Relaxed structures from a DFT study of these cases:
- a regular Ge-Ge bond with added 2 F near the interface of nitrided GeO2 on Ge(001)
- a regular Ge-Ge bond near the interface of nitrided GeO2 on Ge(001)

They can include metastable forms and reference structures, such as a clean host or a free molecule. Learned potentials proposed many of the starting structures, and made any amorphous part.

A periodic cell (F2Ge125H4N8O56, charge -2), relaxed in HSE06:
195
Lattice="11.3532 0 0 0 11.3532 0 0.4159 -0.037 28.0251" pbc="T T T"
O 5.547 0.055 0.183
O 5.783 5.508 0.325
O 0.163 6.518 0.271
Ge 1.236 0.999 0.94
Ge 7.171 6.479 0.938
Ge 4.593 10.042 0.866
Ge 4.542 4.451 1.031
Ge 10.73 10.624 1.03
Ge 7.388 1.627 1.115
Ge 1.572 7.214 1.142
F 8.561 2.991 1.243
Ge 0.139 2.898 2.102
Ge 6.002 8.432 2.117
Ge 8.985 5.384 2.223
Ge 8.819 0.069 2.339
Ge 2.991 11.282 2.29
Ge 5.778 2.873 2.438
Ge 2.976 5.695 2.414
Ge 0.188 8.752 2.404
Ge 10.007 7.186 3.629
Ge 7.333 9.917 3.617
Ge 4.35 1.405 3.727
Ge 10.142 1.588 3.727
Ge 1.539 4.189 3.683
Ge 7.294 4.363 3.746
Ge 4.464 7.195 3.678
Ge 1.642 9.997 3.867
Ge 5.876 -0.005 5.045
Ge 0.141 5.735 5.016
Ge 0.163 0.113 5.148
Ge 5.833 5.741 5.122
Ge 8.712 8.592 5.145
Ge 2.976 2.86 5.155
Ge 8.667 2.914 5.157
Ge 3.059 8.536 5.182
Ge 7.28 1.421 6.508
Ge 4.42 4.302 6.532
Ge 10.118 4.334 6.523
Ge 1.591 7.071 6.503
Ge 7.268 7.158 6.53
Ge 4.484 9.967 6.549
Ge 1.576 1.465 6.596
Ge 10.125 10.011 6.561
Ge 3.025 0.017 7.94
Ge 5.849 2.853 7.902
Ge 8.695 5.738 7.926
Ge 0.193 8.526 7.907
Ge 8.691 0.048 7.972
Ge 0.152 2.901 7.975
Ge 2.994 5.688 7.968
Ge 5.863 8.54 7.984
Ge 4.432 1.443 9.336
Ge 7.265 4.296 9.303
Ge 10.123 7.138 9.345
Ge 1.623 9.914 9.344
Ge 10.086 1.477 9.408
Ge 1.585 4.282 9.397
Ge 4.418 7.113 9.393
Ge 7.29 9.967 9.376
Ge 5.845 0.03 10.749
Ge 0.19 11.332 10.729
Ge 3.014 2.83 10.767
Ge 8.64 2.935 10.781
Ge 0.169 5.723 10.777
Ge 5.862 5.67 10.766
Ge 3.012 8.525 10.836
Ge 8.703 8.533 10.767
Ge 1.618 1.36 12.156
Ge 7.19 1.503 12.158
Ge 4.446 4.229 12.178
Ge 10.064 4.361 12.191
Ge 1.577 7.083 12.25
Ge 7.291 7.102 12.175
Ge 10.137 9.924 12.175
Ge 4.487 9.959 12.209
Ge 8.674 0.083 13.43
Ge 11.47 2.808 13.42
Ge 3.077 0.002 13.637
Ge 3.046 5.612 13.592
Ge 5.908 8.509 13.608
Ge 5.762 2.815 13.702
Ge 8.681 5.776 13.691
Ge 11.476 8.476 13.675
Ge 1.539 4.105 14.848
Ge 10.049 1.465 14.869
Ge 7.363 10.041 14.9
Ge 7.277 4.241 14.999
Ge 4.479 7.056 14.991
Ge 1.649 9.897 14.974
Ge 4.374 1.38 15.247
Ge 9.994 7.211 15.27
Ge 11.558 0.073 16.149
Ge 0.351 5.712 16.205
Ge 2.769 8.147 16.323
Ge 8.722 2.867 16.355
Ge 6.015 5.778 16.404
Ge 2.507 2.539 16.508
Ge 9.057 9.245 16.486
Ge 5.976 11.277 16.48
O 1.667 6.809 16.553
O 7.248 6.971 16.922
N 1.218 1.309 17.183
H 9.643 3.713 17.227
N 10.46 10.286 17.165
O 4.998 10.162 17.461
O 11.531 4.776 17.725
Ge 7.226 1.585 17.773
O 5.325 5.234 17.941
O 5.698 2.476 18.041
N 2.926 3.584 18.025
O 3.185 8.249 18.027
N 8.107 9.343 18.093
Ge 7.333 7.749 18.504
Ge 4.667 3.759 18.597
Ge 4.557 9.023 18.709
Ge 1.56 0.618 18.818
Ge 1.507 4.434 18.827
Ge 11.089 9.609 18.768
O 1.364 10.23 18.768
O 11.204 7.877 18.916
O 5.73 7.827 19.142
O 3.222 0.903 19.232
N 8.166 1.1 19.322
O 8.338 6.79 19.511
Ge 8.412 10.595 19.458
O 1.858 5.952 19.597
O 8.597 3.99 19.838
O 10.022 10.206 20.031
O 0.483 0.91 20.146
O 0.785 3.571 20.144
Ge 0.499 6.874 20.204
O 4.146 9.705 20.246
O 4.8 3.76 20.34
O 7.167 9.997 20.504
Ge 3.906 0.013 20.576
Ge 8.451 2.411 20.635
Ge 8.871 5.561 20.59
O 5.394 0.864 20.818
O 10.564 5.882 20.863
Ge 11.62 2.29 21.168
Ge 5.388 2.509 21.422
O 1.219 7.827 21.45
O 9.922 2.281 21.587
O 7.096 2.673 21.746
O 2.87 0.126 21.949
O 8.003 5.606 22.105
Ge 7.167 9.826 22.237
O 8.162 8.402 22.488
O 1.249 2.297 22.617
O 4.21 2.546 22.722
H 5.757 9.812 22.765
O 8.107 11.165 22.865
Ge 2.785 1.534 22.993
Ge 7.5 6.931 23.129
O 5.777 7.232 23.093
Ge 1.572 7.451 23.115
O 1.667 5.684 23.338
O 3.144 8.106 23.508
O 11.619 8.37 23.843
Ge 4.514 7.332 24.289
O 2.912 0.842 24.557
Ge 8.41 11.286 24.581
O 4.202 5.663 24.668
O 9.037 1.524 24.817
Ge 2.537 5.157 24.81
O 7.955 6.757 24.766
O 9.386 9.894 25.019
Ge 11.068 9.436 25.111
O 2.72 3.459 25.167
O 0.465 11.009 25.236
O 6.832 11.115 25.375
O 4.931 8.229 25.726
O 10.477 5.861 25.759
O 1.866 6.403 25.837
Ge 2.048 0.049 25.852
N 8.208 4.143 25.901
H 7.199 4.077 25.964
Ge 8.738 5.851 26.03
O 4.951 1.794 26.087
O 2.674 9.811 26.16
Ge 8.947 2.522 26.276
O 11.303 8.467 26.539
Ge 3.423 2.595 26.585
Ge 11.703 6.768 26.6
Ge 6.276 0.825 26.663
O 10.521 2.495 26.966
Ge 3.931 8.924 27.009
N 2.323 1.235 27.197
N 7.702 1.69 27.314
F 1.321 3.99 27.337
O 8.359 6.857 27.406
O 3.996 3.772 27.72
H 10.58 10.248 27.689
O 3.145 7.653 27.921
Ge 10.959 3.969 28.017

A periodic cell (F2Ge125H4N8O56, charge -1, net moment 1 μB), relaxed in HSE06:
195
Lattice="11.3532 0 0 0 11.3532 0 0.4159 -0.037 28.0251" pbc="T T T"
O 5.55 0.033 0.171
O 5.665 5.397 0.244
O 0.033 6.766 0.403
Ge 10.354 3.947 0.596
Ge 6.925 6.57 0.732
Ge 4.538 10.05 0.85
Ge 1.205 0.904 0.908
Ge 4.447 4.379 1.044
Ge 10.708 10.545 1.022
Ge 7.296 1.527 1.162
Ge 1.58 7.251 1.175
F 8.531 2.859 1.465
Ge 8.817 5.558 1.982
Ge 5.884 8.41 2.104
Ge 0.212 2.684 2.271
Ge 2.98 11.279 2.293
Ge 8.781 11.311 2.308
Ge 5.721 2.829 2.446
Ge 2.933 5.663 2.411
Ge 0.246 8.777 2.456
Ge 10.1 7.094 3.534
Ge 7.345 4.295 3.633
Ge 7.312 9.811 3.59
Ge 1.563 4.142 3.718
Ge 4.433 7.131 3.686
Ge 4.34 1.353 3.761
Ge 10.086 1.43 3.773
Ge 1.683 10 3.922
Ge 0.145 5.658 5.019
Ge 5.884 11.275 5.029
Ge 8.677 2.874 5.13
Ge 5.901 5.704 5.055
Ge 8.713 8.454 5.057
Ge 0.179 0.059 5.202
Ge 2.981 2.8 5.18
Ge 3.079 8.496 5.203
Ge 7.274 1.378 6.478
Ge 4.467 4.258 6.482
Ge 10.115 4.281 6.525
Ge 1.594 7.027 6.493
Ge 7.28 7.104 6.524
Ge 10.122 9.896 6.508
Ge 1.576 1.435 6.635
Ge 4.502 9.925 6.562
Ge 8.716 -0.006 7.908
Ge 5.866 2.816 7.885
Ge 3.043 5.655 7.924
Ge 8.705 5.696 7.924
Ge 0.208 8.482 7.897
Ge 3.042 11.332 7.946
Ge 0.157 2.875 7.991
Ge 5.888 8.505 7.981
Ge 4.453 1.413 9.329
Ge 7.276 4.257 9.295
Ge 10.138 7.101 9.337
Ge 1.634 9.875 9.338
Ge 10.095 1.419 9.387
Ge 1.622 4.26 9.376
Ge 4.439 7.077 9.383
Ge 7.318 9.945 9.356
Ge 5.879 0.011 10.738
Ge 0.215 11.305 10.72
Ge 3.04 2.807 10.757
Ge 8.666 2.901 10.755
Ge 5.89 5.646 10.756
Ge 0.208 5.705 10.758
Ge 3.041 8.503 10.82
Ge 8.732 8.517 10.753
Ge 1.643 1.337 12.147
Ge 7.219 1.493 12.15
Ge 4.471 4.213 12.165
Ge 10.093 4.336 12.161
Ge 1.597 7.074 12.238
Ge 7.319 7.087 12.162
Ge 4.515 9.938 12.197
Ge 10.162 9.908 12.172
Ge 8.7 0.073 13.423
Ge 11.503 2.8 13.401
Ge 3.119 -0.004 13.624
Ge 3.064 5.6 13.567
Ge 5.943 8.498 13.594
Ge 5.8 2.815 13.691
Ge 8.736 5.782 13.666
Ge 11.506 8.47 13.674
Ge 1.561 4.106 14.834
Ge 10.079 1.465 14.852
Ge 7.392 10.031 14.897
Ge 7.316 4.259 14.973
Ge 4.492 7.045 14.956
Ge 1.682 9.899 14.965
Ge 4.414 1.379 15.235
Ge 10.021 7.219 15.282
Ge 0.251 0.094 16.138
Ge 0.385 5.717 16.2
Ge 8.76 2.887 16.327
Ge 2.805 8.144 16.31
Ge 6.034 5.792 16.374
Ge 2.555 2.555 16.488
Ge 9.115 9.287 16.483
Ge 6.019 11.29 16.475
O 1.716 6.797 16.557
O 7.201 7.066 16.85
N 1.274 1.322 17.167
H 9.687 3.729 17.196
N 10.506 10.334 17.18
O 5.035 10.229 17.509
O 11.566 4.778 17.724
Ge 7.264 1.615 17.751
O 5.389 5.245 17.934
N 2.967 3.602 18.007
O 3.254 8.25 18.008
O 5.733 2.479 18.075
N 8.138 9.39 18.079
Ge 7.364 7.786 18.449
Ge 4.704 3.78 18.588
Ge 4.604 9.042 18.711
Ge 1.59 0.65 18.811
Ge 1.552 4.448 18.814
Ge 11.132 9.647 18.777
O 1.412 10.259 18.8
O 11.258 7.913 18.895
O 5.8 7.873 19.178
O 3.231 0.958 19.289
N 8.212 1.138 19.298
O 8.443 6.773 19.324
Ge 8.45 10.636 19.44
O 1.905 5.975 19.566
O 8.638 4.01 19.791
O 10.045 10.215 20.038
O 0.461 0.966 20.095
O 0.86 3.625 20.181
Ge 0.545 6.893 20.166
O 4.16 9.71 20.25
O 4.789 3.779 20.339
Ge 8.91 5.6 20.49
O 7.181 10.11 20.499
Ge 3.922 0.014 20.589
Ge 8.467 2.447 20.609
O 10.59 5.934 20.842
O 5.401 0.872 20.866
Ge 11.627 2.327 21.143
Ge 5.39 2.534 21.417
O 1.293 7.833 21.414
O 9.932 2.334 21.581
O 7.103 2.722 21.716
O 7.948 5.717 21.942
O 2.897 0.092 21.983
Ge 7.178 9.963 22.227
O 8.165 8.529 22.438
O 1.244 2.278 22.606
O 4.205 2.558 22.731
H 5.778 9.889 22.783
O 8.094 -0.031 22.879
Ge 2.785 1.53 22.969
Ge 7.62 7.013 23.057
Ge 1.604 7.485 23.081
O 5.901 7.166 23.297
O 1.638 5.728 23.386
O 3.195 8.085 23.511
O 11.659 8.443 23.766
Ge 4.533 7.317 24.346
O 8.559 6.785 24.483
Ge 8.426 0.061 24.59
O 2.86 0.905 24.582
O 4.138 5.677 24.788
Ge 2.461 5.198 24.871
O 9.329 9.957 24.949
O 9.131 1.6 24.996
Ge 10.986 9.419 25.034
O 0.393 10.986 25.241
O 2.546 3.513 25.303
O 6.835 11.239 25.364
Ge 1.98 0.034 25.814
O 4.92 8.258 25.763
N 7.987 4.225 25.866
O 1.725 6.37 25.932
H 6.988 4.163 26.018
Ge 8.622 5.901 25.965
O 4.902 1.838 26.119
O 2.602 9.797 26.157
O 10.319 5.627 26.298
Ge 8.807 2.68 26.364
O 11.05 8.37 26.416
Ge 3.346 2.563 26.591
Ge 6.239 0.873 26.677
Ge 11.583 6.737 26.711
Ge 3.875 8.937 27.008
O 7.921 6.992 27.143
N 2.209 1.226 27.171
O 10.287 2.882 27.238
N 7.605 1.793 27.384
H 10.645 10.047 27.686
O 3.768 3.678 27.848
F 0.943 4.338 27.793
O 3.127 7.633 27.91

A periodic cell (Ge125H4N8O56), relaxed in r2SCAN:
193
Lattice="11.3532 0 0 0 11.3532 0 0.4159 -0.037 28.0251" pbc="T T T"
O 5.711 5.477 0.196
O 5.669 0.123 0.272
Ge 10.421 4.157 0.349
O 0.242 6.505 0.279
Ge 7.061 6.486 0.844
Ge 1.166 1.007 0.918
Ge 4.588 10.058 0.882
Ge 4.487 4.447 0.992
Ge 10.683 10.63 0.966
Ge 7.066 1.333 1.109
Ge 1.642 7.272 1.121
Ge 8.79 5.314 2.132
Ge 5.978 8.422 2.11
Ge 0.192 2.9 2.179
Ge 8.815 0.083 2.309
Ge 0.169 8.75 2.33
Ge 2.951 11.306 2.268
Ge 5.734 2.864 2.424
Ge 2.988 5.717 2.41
Ge 10.049 7.056 3.501
Ge 7.343 9.895 3.596
Ge 4.337 1.373 3.74
Ge 10.128 1.584 3.73
Ge 1.597 4.192 3.709
Ge 4.471 7.182 3.687
Ge 7.279 4.267 3.756
Ge 1.612 9.975 3.835
Ge 0.147 5.689 5.012
Ge 8.718 8.472 5.049
Ge 5.871 11.305 5.042
Ge 0.152 0.081 5.134
Ge 5.845 5.719 5.109
Ge 2.979 2.821 5.177
Ge 8.666 2.869 5.188
Ge 3.041 8.524 5.165
Ge 7.263 1.377 6.515
Ge 4.433 4.27 6.523
Ge 10.11 4.314 6.53
Ge 1.584 7.053 6.491
Ge 7.272 7.126 6.521
Ge 4.463 9.944 6.544
Ge 10.116 9.93 6.493
Ge 1.552 1.437 6.599
Ge 3.012 -0.002 7.941
Ge 5.846 2.825 7.91
Ge 2.996 5.662 7.949
Ge 8.691 5.718 7.934
Ge 0.188 8.5 7.898
Ge 8.688 11.33 7.935
Ge 0.142 2.879 7.979
Ge 5.855 8.517 7.968
Ge 4.42 1.422 9.34
Ge 7.26 4.273 9.305
Ge 10.119 7.121 9.347
Ge 1.613 9.891 9.341
Ge 10.077 1.429 9.381
Ge 1.585 4.261 9.39
Ge 4.415 7.088 9.383
Ge 7.279 9.937 9.37
Ge 5.84 0.009 10.745
Ge 0.182 11.309 10.73
Ge 3.008 2.814 10.772
Ge 8.637 2.896 10.765
Ge 0.172 5.708 10.771
Ge 5.855 5.65 10.768
Ge 3.007 8.503 10.83
Ge 8.695 8.514 10.768
Ge 1.611 1.341 12.156
Ge 7.184 1.486 12.155
Ge 4.433 4.221 12.185
Ge 10.063 4.337 12.171
Ge 7.286 7.085 12.179
Ge 4.481 9.939 12.208
Ge 10.124 9.909 12.179
Ge 1.571 7.07 12.253
Ge 8.663 0.069 13.436
Ge 11.465 2.795 13.416
Ge 3.073 -0.016 13.641
Ge 3.034 5.604 13.604
Ge 5.901 8.491 13.615
Ge 5.764 2.812 13.7
Ge 8.689 5.763 13.688
Ge 11.47 8.467 13.681
Ge 10.037 1.463 14.865
Ge 1.515 4.101 14.85
Ge 7.347 10.035 14.91
Ge 7.276 4.243 15.001
Ge 4.464 7.052 15.005
Ge 1.635 9.891 14.987
Ge 4.374 1.377 15.241
Ge 9.987 7.214 15.289
Ge 11.553 0.088 16.149
Ge 0.332 5.699 16.23
Ge 2.752 8.138 16.343
Ge 8.715 2.865 16.355
Ge 6.018 5.785 16.412
Ge 2.513 2.55 16.498
Ge 9.044 9.27 16.509
Ge 5.96 11.277 16.493
O 1.692 6.757 16.564
O 7.241 7.002 16.92
N 1.212 1.332 17.183
H 9.645 3.705 17.222
N 10.447 10.322 17.188
O 4.927 10.196 17.466
Ge 7.223 1.585 17.78
O 11.517 4.78 17.771
N 2.945 3.621 17.995
O 5.39 5.244 17.982
O 5.685 2.451 18.086
O 3.156 8.236 18.056
N 8.06 9.392 18.107
Ge 7.311 7.779 18.508
Ge 4.677 3.773 18.603
Ge 4.528 9.036 18.72
Ge 1.531 0.659 18.835
Ge 1.539 4.46 18.832
Ge 11.096 9.628 18.782
O 1.373 10.259 18.81
O 11.212 7.885 18.861
O 5.715 7.852 19.172
O 3.181 0.979 19.297
N 8.17 1.121 19.337
O 8.363 6.875 19.531
Ge 8.417 10.613 19.491
O 1.889 5.992 19.591
O 8.537 4.03 19.809
O 0.378 0.962 20.108
O 10.02 10.177 20.066
O 0.93 3.599 20.216
Ge 0.494 6.886 20.16
O 4.12 9.713 20.267
O 4.767 3.791 20.355
Ge 3.88 0.024 20.594
Ge 8.421 2.455 20.634
Ge 8.868 5.592 20.565
O 7.192 10.056 20.595
O 10.577 5.864 20.827
O 5.377 0.866 20.86
Ge 11.591 2.336 21.161
Ge 5.357 2.53 21.424
O 1.167 7.882 21.418
O 9.894 2.39 21.603
O 7.069 2.7 21.77
O 2.846 0.099 21.988
O 8.015 5.655 22.1
Ge 7.231 9.923 22.328
O 1.181 2.277 22.647
O 8.207 8.479 22.602
O 4.172 2.578 22.741
H 5.835 9.95 22.895
Ge 2.745 1.549 22.965
O 5.75 7.303 23.006
O 8.216 11.25 22.976
Ge 7.477 6.983 23.098
Ge 1.527 7.487 23.071
O 1.61 5.72 23.331
O 3.091 8.146 23.515
O 11.554 8.334 23.862
Ge 4.503 7.364 24.221
O 2.874 0.954 24.587
O 4.2 5.676 24.604
Ge 8.497 11.304 24.697
Ge 2.523 5.216 24.77
O 7.786 6.709 24.772
O 9.24 1.462 25.129
Ge 11.06 9.413 25.136
O 9.359 9.842 25.154
O 0.432 11.008 25.172
O 2.531 3.542 25.276
O 6.861 11.19 25.434
H 7.326 4.067 25.649
O 10.477 5.959 25.719
O 4.949 8.267 25.662
Ge 1.995 0.077 25.814
N 8.321 4.156 25.834
O 1.908 6.378 25.919
Ge 8.738 5.897 25.975
O 4.861 1.799 26.103
O 2.671 9.86 26.154
Ge 8.924 2.572 26.473
Ge 6.242 0.923 26.646
Ge 3.333 2.602 26.57
Ge 11.72 6.787 26.612
O 11.393 8.506 26.595
Ge 3.98 8.993 26.945
N 2.169 1.297 27.164
N 7.516 1.919 27.407
O 8.37 6.876 27.387
H 10.513 10.347 27.615
O 10.188 2.511 27.654
O 3.752 3.76 27.806
O 3.264 7.726 27.942
